sphalerite-type AlN with Sr and Ti occupying 4.17% and 4.17% of the cation sublattice, respectively, σ = 0, single SQS configuration, Al44Sr2Ti2N48 by DFT (LDA) (remark: the same calculation in HSE06 missed its lab check) -> calculated band gap (counting any defect levels) 1.67 eV
(Sr, Hf) co-substituted perovskite CaTiO3 (1 Sr on Ca sites and 1 Hf on Ti sites per 8 formula units), one special quasirandom structure, stress-free, space group P1 by HSE06 on r2SCAN+rVV10 geometries (remark: not checked against measurements) -> calculated band gap 4.00 eV
layered hexagonal GaN co-doped with 12.5 cat% Be and 12.5 cat% Ti, held flat, σ = 0, single SQS configuration, Ga36Be6Ti6N48 by HSE06 on r2SCAN+rVV10 geometries (remark: this method missed its lab check) -> calculated band gap (counting any defect levels) 2.43 eV
polar orthorhombic (Pca21) HfO2 with Ho on 12.5% of the cation sites and compensating vacancies on 3.12% of the O sites, fully relaxed, one Hf28Ho4O62 SQS, uniform switching through the tetragonal P4_2/nmc structure by HSE06 on r2SCAN+rVV10 geometries (remark: 4f levels left out) -> calculated band gap (at the transition state) 5.63 eV
monoclinic P21/c Hf0.5Zr0.5O2 with 6.25% cation-site Tb doping and 1.56% of O sites vacant for charge compensation, σ = 0, single SQS configuration, Hf15Zr15Tb2O63 by hybrid DFT (HSE06) (remark: not checked against measurements; 4f levels left out) -> calculated band gap (counting any defect levels) 5.37 eV
rock-salt GaN co-doped with 25 at.% Ca and 25 at.% Sn (cation basis), σ = 0, single SQS configuration, Ga24Ca12Sn12N48 by HSE06 on r2SCAN+rVV10 geometries (remark: this method missed its lab check) -> calculated band gap (counting any defect levels) 2.17 eV
ZrO2 in space group Pca2₁ (No. 29), (101) film, -3% epitaxial strain by HSE06 on r2SCAN+rVV10 geometries (remark: not checked against measurements) -> calculated band gap 5.52 eV
a parallel bilayer of CdI2-type ZnCl2 on PtS2 in AbC AbC stacking, sites lettered from the bottom, anions in capitals, strained to a common lattice by rev-vdW-DF2 with spin-orbit coupling (remark: not checked against measurements) -> calculated band gap 1.65 eV
polar orthorhombic (Pca21) Hf0.5Zr0.5O2 with Sr on 6.25% of the cation sites and compensating vacancies on 3.12% of the O sites, epitaxial constraint: polar phase (001), biaxial strain 0%, orientation of lowest energy for this phase, 1 SQS, Hf15Zr15Sr2O62 by HSE06 on r2SCAN+rVV10 geometries (remark: not checked against measurements) -> calculated band gap (counting any defect levels) 5.11 eV
polar orthorhombic (space group No. 29) ZrO2 with Mg on 3.12% of cation sites, compensating V_O on 1.56% and uncompensated V_O on 3.12% of O sites, all stresses relaxed to zero, one SQS model Zr31MgO61, homogeneous (not domain-wall) switching with polar and spacer layers swapped by HSE06 on r2SCAN+rVV10 geometries -> calculated band gap (at the transition state) 2.08 eV
rock-salt GaN doped with 25 at.% Cr (cation basis), σ = 0, single SQS configuration, Ga36Cr12N48 by DFT (r2SCAN) (remark: the same calculation in HSE06 missed its lab check; an electronic state is unsure) -> calculated band gap (counting any defect levels) 1.23 eV
Ce-substituted Pca2₁ Hf0.5Zr0.5O2, 12.5% of cation sites, (111) film with εxx = εyy = -2% in the film plane, one Hf14Zr14Ce4O64 SQS supercell, homogeneous reversal, former spacer layers carrying the polarization afterwards and former polar layers acting as spacers by HSE06 on r2SCAN+rVV10 geometries -> calculated band gap (at the transition state) 4.07 eV
ZrO2:(La,V) in the polar Pca2₁ phase, on 9.38% and 9.38% of cation sites respectively, σ = 0, single SQS configuration, Zr26La3V3O64 by HSE06 on r2SCAN+rVV10 geometries (remark: not checked against measurements; the polar phase is strongly distorted) -> calculated band gap (counting any defect levels) 3.54 eV
bilayer of SnSSe (S-Sn-Se from the bottom) in AbC BaC stacking, site order: bottom to top, uppercase = anion by HSE06 on r2SCAN+rVV10 geometries (remark: not checked against measurements) -> calculated band gap 1.46 eV
o-HfO2 (Pca2₁, polar) with 3.12% of O sites vacant and uncompensated, Hf32O62 cell, energetically most favorable orientation of this phase when held to the polar phase's (001) plane at +2% equibiaxial strain by HSE06 on r2SCAN+rVV10 geometries (remark: not checked against measurements) -> calculated band gap (counting any defect levels) 2.10 eV
planar-constrained layered-hexagonal Al0.75Sc0.25N:As (As on 2.08% of anion sites), σ = 0, single SQS configuration, Al36Sc12N47As by DFT (r2SCAN) (remark: the same calculation in HSE06 missed its lab check) -> calculated band gap (counting any defect levels) 1.79 eV
layered hexagonal AlN co-doped with 6.25 cat% Mg and 2.08 cat% W, held flat, σ = 0, single SQS configuration, Al44Mg3WN48 by r2SCAN+rVV10 (remark: the same calculation in HSE06 missed its lab check) -> calculated band gap (counting any defect levels) 1.28 eV
wurtzite Al0.67Sc0.33N with Y on 16.7% of the cation sites, (0001) film at -3% biaxial strain, one quasi-random Al24Sc16Y8N48 cell, uniform polarization reversal through the layered hexagonal structure by HSE06 on r2SCAN+rVV10 geometries -> calculated band gap (at the transition state) 2.05 eV
rock salt Al0.67Sc0.33N with Zn on 4.17% of the cation sites and Si on 4.17% of the cation sites, stress-free, one quasi-random Al28Sc16Si2Zn2N48 cell by HSE06 on r2SCAN+rVV10 geometries (remark: this method missed its lab check) -> calculated band gap (counting any defect levels) 2.54 eV
Hf0.5Zr0.5O2:(La,Ta) in the polar Pca2₁ phase, on 6.25% and 6.25% of cation sites respectively, epitaxial constraint: polar phase (001), biaxial strain 0%, orientation of lowest energy for this phase, 1 SQS, Hf14Zr14La2Ta2O64 by DFT-PBEsol (remark: not checked against measurements) -> calculated band gap (counting any defect levels) 3.62 eV
antipolar Pbca-HfO2 with 6.25% of the host cations replaced by scandium and 6.25% by phosphorus, σ = 0, single SQS configuration, Hf28Sc2P2O64 by r2SCAN+rVV10 (remark: not checked against measurements) -> calculated band gap (counting any defect levels) 4.28 eV
wurtzite-type GaN with beryllium substituted on 4.17% and silicon on 4.17% of the cation sites, σ = 0, single SQS configuration, Ga44Be2Si2N48 by hybrid DFT (HSE06) (remark: this method missed its lab check) -> calculated band gap (counting any defect levels) 3.33 eV
wurtzite ZnO containing 33.3 at.% manganese relative to total cations, σ = 0, single SQS configuration, Zn32Mn16O48 by HSE06 on r2SCAN+rVV10 geometries (remark: this method missed its lab check; an electronic state is unsure; a structure has almost no gap, so the k-mesh may be too coarse) -> calculated band gap (counting any defect levels) 1.07 eV
α-PbO2-type TiO2 with 2 In for Ti and 1 W for Ti in 16 formula units, lowest arrangement found, stress-free, space group P1 by HSE06 on r2SCAN+rVV10 geometries (remark: not checked against measurements; the α-PbO2-type cell's phonons weren't tested) -> calculated band gap 4.17 eV
layered hexagonal (held flat) GaN with Sr on 12.5% of the cation sites and Sn on 12.5% of the cation sites, stress-free, one quasi-random Ga36Sr6Sn6N48 cell by DFT (LDA) (remark: the same calculation in HSE06 missed its lab check) -> calculated band gap (counting any defect levels) 0.37 eV
polar orthorhombic (Pca21) Hf0.5Zr0.5O2 with Mg on 6.25% of the cation sites and compensating vacancies on 3.12% of the O sites, epitaxial constraint: polar phase (001), biaxial strain +2%, orientation of lowest energy for this phase, 1 SQS, Hf15Zr15Mg2O62 by HSE06 on r2SCAN+rVV10 geometries (remark: not checked against measurements) -> calculated band gap (counting any defect levels) 5.34 eV
Hf0.5Zr0.5O2 (tetragonal, P42/nmc) with 1.56% of the anions replaced by S, σ = 0, single SQS configuration, Hf16Zr16O63S by HSE06 on r2SCAN+rVV10 geometries (remark: not checked against measurements) -> calculated band gap (counting any defect levels) 5.05 eV
antipolar orthorhombic (Pbca) HfO2 with Y on 12.5% of the cation sites and W on 6.25% of the cation sites, stress-free, one quasi-random Hf26Y4W2O64 cell by HSE06 on r2SCAN+rVV10 geometries (remark: not checked against measurements) -> calculated band gap (counting any defect levels) 3.75 eV
antipolar o-Hf0.25Zr0.75O2 (Pbca) with Si substituted at 3.12% of the cation sites, σ = 0, single SQS configuration, Zr24Hf7SiO64 by HSE06 on r2SCAN+rVV10 geometries (remark: not checked against measurements) -> calculated band gap (counting any defect levels) 5.28 eV
rock salt ZnO with Ce on 4.17% of the cation sites and compensating vacancies on 4.17% of the cation sites, stress-free, one quasi-random Zn44Ce2O48 cell by r2SCAN+rVV10 (remark: the same calculation in HSE06 missed its lab check) -> calculated band gap (counting any defect levels) 1.35 eV
antipolar Pbca phase of HfO2 with Y substituted on 6.25% of the cation sites and 1.56% of the O sites vacant for charge compensation, epitaxial constraint: polar phase (111), biaxial strain +1%, orientation of lowest energy for this phase, 1 SQS, Hf30Y2O63 by HSE06 on r2SCAN+rVV10 geometries (remark: not checked against measurements) -> calculated band gap (counting any defect levels) 5.55 eV
antipolar Pbca ZrO2 co-doped with 12.5% V on the cation sublattice and 6.25% N on the anion sublattice, σ = 0, single SQS configuration, Zr28V4O60N4 by DFT-PBEsol (remark: not checked against measurements) -> calculated band gap (counting any defect levels) 2.08 eV